| Crystal | Space group | Case | Method | Remark | Result |
|---|---|---|---|---|---|
| SiC | P63mc | As on C's site at the triple Shockley stacking fault (5,3) on (0001), 4H polytype, Zhdanov numbers counted towards the Si face, charge +1 | PBEsol on rescaled r2SCAN geometries (VASP) | not checked against measurements; uncertain by about 0.01 eV from the potential step across the fault | energy change on moving the guest from a bulk cubic site on its lower-energy side of the polar fault to the site nearest the fault plane (negative if bound) 0.236 eV; energy change on moving the guest from a bulk cubic site on its lower-energy side of the polar fault to the lowest-energy site near the fault (negative if bound) 0.115 eV |
| Si | Fd-3m | interstitial Fe at the intrinsic stacking fault on (111), charge 0 | HSE06 on r2SCAN geometries | not checked against measurements | E$_{seg}$ at the most favorable fault site, negative for attraction to the fault 0.100 eV |
| InP (indium phosphide) | F$\bar{4}$3m, #216 | Ga substituting for In at the (110) antiphase boundary, after in-plane rigid-body translation from the ideal configuration, in the 0 charge state | HSE06 on r2SCAN geometries | not checked against measurements; the reference site may not be converged | E$_{seg}$ at the site nearest the fault plane, negative for binding -0.046 eV |
| AlN (aluminum nitride) | P6$_{3}$mc, #186 | phosphorus replacing nitrogen at the prismatic stacking fault on the (11$\bar{2}$0) plane, 1/2[1$\bar{1}$01] translation, in the 0 charge state | PBEsol on r2SCAN geometries | not checked against measurements | E$_{seg}$ at the site nearest the fault plane, negative for binding -0.582 eV |
| GaP (gallium phosphide) | F$\bar{4}$3m, #216 | Na interstitial at the (111) ISF, q = +1 | HSE06 on r2SCAN geometries (VASP) | not checked against measurements; uncertain by about 0.005 eV from the potential step across the fault | minimum segregation energy over sites in the planar fault, for the side of the polar fault on which the defect has the lower energy, negative if bound to the fault -0.554 eV |
| substitutional In at the Co site 0.1 Å below the Co/Si-terminated CoSi(100) surface | - | In moves off-site on relaxation | r2SCAN+rVV10 on rescaled rev-vdW-DF2 geometries | the same calculation in rev-vdW-DF2 missed its lab check on pure metals; the slab may have a lower magnetic state | energy of the impurity at this site relative to the same kind of site 4.3 Å deep (negative means more stable here) -4.07 eV |
| Ru (ruthenium) | Fm$\bar{3}$m, #225 | Te replacing Ru at the coherent twin interface with (111) twin plane | PBEsol on r2SCAN geometries | not checked against measurements; the reference site may not be converged | E$_{seg}$ at the site nearest the fault plane, negative for binding 0.411 eV; E$_{seg}$ at the most stable site near the fault, negative for binding 0.002 eV |
| W (tungsten) | Im$\bar{3}$m, #229 | Au substituting for W at the unstable stacking fault for 1/2[1$\bar{1}$1] slip on (110) | PBEsol on r2SCAN geometries | not checked against measurements; the reference site may not be converged | E$_{seg}$ at the site nearest the fault plane, negative for binding -1.228 eV |
| Ge (germanium) | Fd$\bar{3}$m, #227 | Si_Ge at the (111) intrinsic stacking fault, q = 0 | r2SCAN (VASP) | not checked against measurements | E$_{seg}$ at the site nearest the fault plane, negative for binding 0.004 eV; E$_{seg}$ at the most stable site near the fault, negative for binding -0.004 eV |
| P in place of one Ni atom 1.4 Å below the Al-terminated NiAl(100) surface | - | - | rev-vdW-DF2 | this method missed its lab check on pure metals; metastable, as the impurity lies over 1 eV lower away from the site | energy of the impurity at this site relative to the same kind of site 4.3 Å deep (negative means more stable here) -0.51 eV |
| I substituting for one Mo atom at a depth of 3.1 Å in Si-terminated tetragonal MoSi$_{2}$(112) | - | - | r2SCAN+rVV10 on rescaled rev-vdW-DF2 geometries | the same calculation in rev-vdW-DF2 missed its lab check on pure metals; metastable, as a structure with a displaced host atom lies over 1 eV lower; reference state: metastable, as a structure with a displaced host atom lies lower | energy of the impurity at this site relative to the same kind of site 5.0 Å deep (negative means more stable here) -1.02 eV |
| Mo (molybdenum) | Im$\bar{3}$m, #229 | Mg substituting for Mo at the unstable stacking fault for 1/2[11$\bar{1}$] slip on (112) | PBEsol on r2SCAN geometries | not checked against measurements | E$_{seg}$ at the site nearest the fault plane, negative for binding -0.371 eV |
| ZnO (zinc oxide) | P6$_{3}$mc, #186 | Na interstitial at the (10$\bar{1}$0) IDB* inversion domain boundary, q = +1 | HSE06 on r2SCAN geometries | not checked against measurements | E$_{seg}$ at the most favorable fault site, negative for attraction to the fault -0.763 eV |
| GaN (gallium nitride) | P6$_{3}$mc, #186 | silicon replacing nitrogen at the prismatic stacking fault on the (11$\bar{2}$0) plane, 1/2[1$\bar{1}$01] translation, in the -1 charge state | PBEsol on r2SCAN geometries | not checked against measurements | E$_{seg}$ at the site nearest the fault plane, negative for binding -0.552 eV |
| Al in place of one Ni atom 0.7 Å below the Si-terminated NiSi2(111) surface | - | - | BEEF-vdW on rescaled rev-vdW-DF2 geometries | the same calculation in rev-vdW-DF2 missed its lab check on pure metals; reference state: metastable, as a structure with a displaced host atom lies lower | energy of the impurity at this site relative to the same kind of site 3.8 Å deep (negative means more stable here) -0.84 eV |
| Ir (iridium) | Fm$\bar{3}$m, #225 | Sc substituting for Ir at the unstable stacking fault for 1/6[11$\bar{2}$] slip on (111) | PBEsol on r2SCAN geometries | not checked against measurements | E$_{seg}$ at the site nearest the fault plane, negative for binding -0.173 eV |
| GaAs | F-43m | Si on Ga's site at the antiphase boundary on (110), after sliding sideways from the ideal structure, charge +1 | PBEsol on rescaled r2SCAN geometries (VASP) | not checked against measurements; the reference site may not be converged | E$_{seg}$ at the site nearest the fault plane, negative for binding -0.160 eV |
| GaSb (gallium antimonide) | F$\bar{4}$3m, #216 | P_Sb at the (111) intrinsic stacking fault, q = 0 | DFT-r2SCAN | not checked against measurements | E$_{seg}$ at the site nearest the fault plane, negative for binding 0.028 eV; E$_{seg}$ at the most stable site near the fault, negative for binding 0.003 eV; Δγ per 1% of sites (dilute random solution estimate) -0.2 mJ/m² |
| Ta (tantalum) | Im$\bar{3}$m, #229 | Rh replacing Ta at the coherent twin interface with (112) twin plane, after shear displacement parallel to the boundary plane, starting from the ideal structure | RPBE on r2SCAN geometries | not checked against measurements | E$_{seg}$ at the site nearest the fault plane, negative for binding 0.131 eV; E$_{seg}$ at the most stable site near the fault, negative for binding 0.114 eV |
| Cu (copper) | Fm$\bar{3}$m, #225 | Pb replacing Cu at the coherent twin interface with (111) twin plane | DFT-r2SCAN | not checked against measurements | E$_{seg}$ at the site nearest the fault plane, negative for binding -0.059 eV |
| CdS (cadmium sulfide) | P6$_{3}$mc, #186 | Cu on an interstitial site at the deformation-type I2 stacking fault on (0001), q = +1 | HSE06 on r2SCAN geometries | not checked against measurements | minimum segregation energy over sites in the planar fault, for the side of the polar fault on which the defect has the lower energy, negative if bound to the fault -0.027 eV |
| Ru-substituted IrSi(011) (Si-terminated, one Si → Ru, site depth 2.7 Å) | - | b < a < c setting | RPBE on rescaled rev-vdW-DF2 geometries | the same calculation in rev-vdW-DF2 missed its lab check on pure metals; a whole plane shifted sideways, so it may depend on the slab's size; reference state: a whole plane shifted sideways, so it may depend on the slab's size | energy of the impurity at this site relative to the same kind of site 4.5 Å deep (negative means more stable here) 0.32 eV |
| Al substituting for one Ti atom 1.3 Å beneath the Si-terminated (021) surface of C49-TiSi$_{2}$ | - | axes a < c < b, Al relaxes off the site | r2SCAN+rVV10 on rescaled rev-vdW-DF2 geometries | the same calculation in rev-vdW-DF2 missed its lab check on pure metals; the real surface would probably be partly covered by its own adatoms; reference state: metastable, as a structure with a displaced host atom lies lower | energy of the impurity at this site relative to the same kind of site 4.5 Å deep (negative means more stable here) -1.17 eV |
| CdTe (cadmium telluride) | F$\bar{4}$3m, #216 | Mg replacing Cd at the coherent twin interface with (111) twin plane, rotational twin, charge state 0 | PBEsol on r2SCAN geometries | not checked against measurements | E$_{seg}$ at the site nearest the fault plane, negative for binding -0.003 eV; E$_{seg}$ at the most stable site near the fault, negative for binding -0.005 eV |